crystal & symmetry & case & method & remark & result & experiment \\
\hline
ordered W$_{0.5}$Mo$_{0.5}$C & Imm2, orthorhombic & - & PET-OMAD-S (machine-learned potential) & - & volume per atom 10 Å³/atom & - \\
Ru$_4$Co$_2$Cu$_2$Al$_7$ & Cm, monoclinic & Mo substituting for Ru (next to 7 Al, 2 Co, 2 Cu and 3 Ru), 25% Mo & r²SCAN & - & DOS within ~0.4 eV of E$_F$ 0.461 states/eV per atom; degree of spin polarisation around E$_F$ -16.80 %; net magnetic moment of the simulation cell (spin only) 4.237 μB; largest single-site spin moment (m$_{max}$) 2.060 μB & - \\
α-quartz SiO2 & P3221 & (0001) surface, 9.1 Å film & HSE06@PBE & - & E$_{vac}$ − E$_{CBM}$ 4.1 eV & SiO2 (phase not stated): electron affinity = 0.9 eV \\
MoPI & P6$_3$mc, hexagonal & isolated sheet, 1 layer & rev-vdW-DF2 & - & calculated band gap 0.0 eV & - \\
ordered Hf$_{0.5}$Zr$_{0.5}$N & P-6m2, hexagonal & (11-20) surface plane, 9.4 Å film & RPBE & doubtful: it includes the strain energy of another functional's geometry & surface energy per unit area 2.3 J/m^2 & - \\
PbSnS$_2$ & Amm2, orthorhombic & (010) surface plane, 4.1 Å film & PBEsol & - & ionization potential 4.9 eV & - \\
cubic germanium telluride & Fm-3m, cubic & (100) surface plane, 18.0 Å film & PBEsol & doubtful: the cells may differ in a second way, such as a distortion that only some of them made, so their differences needn't come from the stated change & calculated band gap 0.4 eV & bulk GeTe (amorphous): optical gap = 0.52 eV (298 K, photon energy where absorption coefficient is 100 cm-1) \\
PbSnSSe & P3m1, trigonal & (11-20) surface plane, 6.2 Å film & PBE & - & E$_{vac}$ − E$_{CBM}$ 4.1 eV & - \\
Hf$_2$TiNiSi$_8$ & Pm, monoclinic & - & PBEsol & - & unit cell dimension a 6.959 Å; cell parameter along the b axis 3.564 Å; unit-cell parameter c 7.534 Å & - \\
theta-alumina & - & neutral H interstitial, 30-atom cell & PBE0@PBE & doubtful & calculated maximum gap around the Fermi energy 3.480 eV & undoped Al2O3 (θ, C2/m): band gap = 7.4 eV \\
InAl$_2$P$_3$ & Cm, monoclinic & Hf substituting for In (site 2 of 2), 1 in 6 & MACE-MPA-0 (machine-learned potential) & - & substitutional energy -0.3 eV & - \\
CaCuP & P6$_3$/mmc, hexagonal & (11-20) surface plane, 4.0 Å film & PBEsol & - & calculated minimum direct band gap 1.036 eV & - \\
MgZn$_5$O$_6$ & Cm, monoclinic & Fe substituting for Zn (site 3 of 5), 10% Fe & PBE0 & - & calculated maximum gap around the Fermi energy 1.555 eV; calculated gap between the highest occupied and lowest unoccupied levels 1.222 eV; net magnetic moment of the simulation cell (spin only) 4 μB; largest single-site spin moment (m$_{max}$) 3.281 μB & - \\
ordered Sn$_{0.5}$Ge$_{0.25}$Si$_{0.25}$ & P3m1, trigonal & - & r²SCAN & - & volume per atom 28 Å³/atom & - \\
Al6N5P & Cm & neutral Al vacancy (site 2 of 6), 36-atom cell & r²SCAN & - & net magnetic moment of the simulation cell (spin only) 1 μB & - \\
Rh$_3$Te$_4$ & C2/m, monoclinic & (001) surface plane, 11.8 Å film & CHGNet 0.3.0 (machine-learned potential) & - & surface energy per unit area 0.5 J/m^2 & - \\
ordered Al$_{0.4}$In$_{0.4}$Ga$_{0.2}$As$_{0.4}$Sb$_{0.6}$ & Pm, monoclinic & - & PBEsol & - & volume per atom 29 Å³/atom & - \\
ordered W$_{0.5}$Mo$_{0.5}$Si$_2$ & Cmme, orthorhombic & Ge substituting for Si (next to 1 Mo, 5 Si and 4 W), 12.5% Ge & PBEsol & - & unit cell dimension a 4.543 Å; cell parameter along the b axis 7.866 Å; unit-cell parameter c 9.088 Å; ⟨d$_{NN}$⟩ (dopant site, 10-fold coordination) 2.636 Å; ΔV$_{atom}$/V$_{atom}$ 1.455 % & - \\
InAl5N6 & P3m1 & - & HSE06 & - & calculated maximum gap around the Fermi energy 2.632 eV; calculated gap between the highest occupied and lowest unoccupied levels 2.632 eV & - \\
Pt2STeSe2 & P3m1 & - & PBE+D3(BJ) & - & volume per atom 20 Å³/atom & - \\
VTaO$_4$ & Cmmm, orthorhombic & (100) surface plane, 6.6 Å film & PBE & - & vacuum work function 4.5 eV & - \\
Pt$_2$NiCuAl$_5$ & P3m1, trigonal & - & LDA & - & calculated band gap 0.0 eV & - \\
ordered Hf$_{0.2}$Ti$_{0.8}$N & R-3m, rhombohedral & Ta substituting for Hf, 1 in 4 & PBEsol & - & DOS within ~0.4 eV of E$_F$ 0.401 states/eV per atom & - \\
Al2PSb & P3m1 & (11-20) surface, 6.1 Å film & HSE06@PBE & - & calculated band gap 1.1 eV & - \\